Computed values

We ran r2SCAN on HSE06 geometries on Va(O) in monoclinic ZrO2 (charge -1, spin 1/2, on the O site with 4 Zr at a mean 2.21 Å, about C1 symmetry, nucleus: Zr with 6 O at 2.10 to 2.29 Å, with the most spin) (remark: not checked against measurements) and found that its CQ(⁹¹Zr) is -29.1 MHz. When the C(O)–Va(O) center in HfZrO4 (Pc, No. 7) (polar orthorhombic phase, Hf and Zr in alternate (001) planes, charge +1, spin 1/2, on the O site with 2 Hf and 2 Zr at a mean 2.19 Å and the O site with 2 Hf and 2 Zr at a mean 2.19 Å, about C1 symmetry, nucleus: Zr with 6 O at 2.06 to 2.28 Å and 1 C at 2.32 Å, 2.32 Å from the atom with the most spin) is calculated with HSE06 hybrid DFT (remark: this charge is never the stable one), the CQ(⁹¹Zr) is -13.8 MHz, the η is 0.72, the net spin within the atom's Voronoi cell is 0.051 electrons, the PAW-sphere s spin population of the atom is 0.009 electrons, the p-projected spin magnetization within the atom's PAW sphere is 0.004 electrons and the d-orbital spin population in the atom's PAW sphere is 0.030 electrons. When the Zr(Si)–Va(O) center in alpha-quartz SiO2 (charge -1, spin 1/2, about C1 symmetry, nucleus: Zr with 3 O at 1.98 to 2.01 Å, part of the defect and with the most spin) is calculated with r2SCAN on HSE06 geometries (remark: not checked against measurements), the CQ(⁹¹Zr) is 36.7 MHz. We ran PBEsol on HSE06 geometries on Zr(i) in Si (charge +2, spin 1, about C3v symmetry, nucleus: Zr with 10 Si at 2.52 to 2.85 Å, part of the defect and with the most spin) (remark: not checked against measurements) and found that its CQ(⁹¹Zr) is -6.68 MHz. We ran HSE06 hybrid DFT on Va(Si) in zircon (ZrSiO4) (charge -3, spin 1/2, about Cs symmetry, nucleus: Zr with 8 O at 2.06 to 2.27 Å, 2.06 Å from the atom with the most spin) (remark: this charge is never the stable one; the sign means little, as η is near 1) and found that its CQ(⁹¹Zr) is 26.8 MHz and its η is 0.93.